First-principles data

## Nb2Pd (I4/mcm), (100) surface, 9.5 Å film
r2SCAN meta-GGA results
density of states within about 0.2 eV of the Fermi level: 1.109 states/eV per atom

## monoclinic MnNb2S6 (C2/m)
DFT-LDA results
remark: not the ground state
density of states within about 0.2 eV of the Fermi level: 0.351 states/eV per atom
spin polarisation near the Fermi level: -52.22 %
largest spin moment on one atom: 3.018 μB

## TiGeO4, (100)-oriented slab, thickness ≈ 9 Å, indices referred to the ordered cell, Nb substituted for the outermost Ti
HSE06 hybrid DFT results
density of states within about 0.2 eV of the Fermi level: 0.027 states/eV per atom

## tetragonal BaRhPdSb2 (P4/nmm), (100) facet, 4.7 Å thick film
HISS results
density of states within about 0.2 eV of the Fermi level: 0.325 states/eV per atom